Simulation summary

[PBE] BiMn2VO7 [Cm]: min. Mn–1NN distance = 1.896 angstrom, d_max from Mn to its first coordination shell = 2.166 angstrom
[PBE] NiCoFeMn [P2/m]: min. Mn–1NN distance = 2.473 angstrom, d_max from Mn to its first coordination shell = 2.507 angstrom
[PBE] MgMnOS [Cm]: min. Mn–1NN distance = 2.293 angstrom, d_max from Mn to its first coordination shell = 2.416 angstrom
[PBEsol] CoMnSb4 [P2/m]: min. Mn–1NN distance = 2.583 angstrom, d_max from Mn to its first coordination shell = 2.607 angstrom